First-principles data

Calculations on an O atom (bonded to 2 Ga and 1 Zn; 3.34 Å from the defect) at interstitial H (charge -1; as a hydroxyl; nearest metals In at 2.4 Å, Zn at 2.4 Å, In at 2.5 Å, Ga at 2.6 Å and In at 3.1 Å) in In-Ga-Zn oxide (amorphous, 3:2:1 metal atomic ratio) with LAK on r²SCAN geometries (remark: such values missed their lab check; a learned potential made the glass; metals trap two of the electrons, and in HSE06 such forms are almost never as stable as charge +1) yield a quadrupole coupling C_Q of ¹⁷O of 4.58 MHz.